[MS2] BaPd(IO3)4 (#1): a-axis length = 5.853 angstrom, lattice constant b = 7.360 angstrom, cell length c = 8.021 angstrom, angle between the b and c axes = 105.23 degrees, unit-cell angle β = 93.96 degrees, lattice angle γ = 112.96 degrees